First-principles data

DFT-PBEsol gives the band of the Hf-O stretch of O bonded to C and Hf (mixed with the skeletal bend at O bonded to C and Hf; rock of CH3 bonded to C; the higher in wavenumber of 2 such; one mode per cell) at the reacting site after the step O-H* + Hf(OEt)4 → O-Hf(OEt)3* + EtOH on hydroxylated α-cristobalite SiO2(101) (single silanols, 4.9 OH/nm²) (supercell cross-section 1.6 nm²) (remark: not checked against measurements; the product may have lower forms) an infrared intensity (per cell, field normal to the surface) of 7.4 km/mol. DFT-PBEsol gives the band of the Si-N stretch of NH2 bonded to Si (mixed with the motion of the slab's own bonds; the lower in wavenumber of 2 such; one mode per cell) at the reacting site after the step N-H* + Hf(NMe2)4 → N-Hf(NMe2)3* + HNMe2 on (0001) surface of β-Si3N4 bearing 6.0 NH2 and 6.0 NH per square nanometer (supercell cross-section 1.5 nm²) (remark: not checked against measurements; the product may have lower forms; less sure, as it couples to atoms that were held) an infrared intensity (per cell, field normal to the surface) of 14 km/mol. r²SCAN+rVV10 gives the band of the bend of SiH bonded to three Si (4 modes per cell) beside the reacting site before the step Ga(CH3)3(g) → Ga(CH3)2* + CH3* (at two bonded surface atoms (bare Si and bare Si)) on otherwise H-covered Si(110) (1.3 nm² cell) (remark: not checked against measurements) an infrared intensity (per cell, field normal to the surface) of 1.9 km/mol. r²SCAN+rVV10 gives the band of the antisymmetric W-O stretch of O bonded to Ga and W (mixed with the Ga-O stretch of O bonded to Ga and W; one mode per cell) at the reacting site after the step O-H* + O-WF5* → (O)2WF4* + HF (earlier: WF6 binds at O-H and loses F as HF) on InGaZnO4 (amorphous, surface OH: 6.9 nm⁻²) (supercell cross-section 1.2 nm²) (remark: not checked against measurements; one small patch, and a learned potential made the glass; the product may have lower forms) an infrared intensity (per cell, field normal to the surface) of 7.6 km/mol.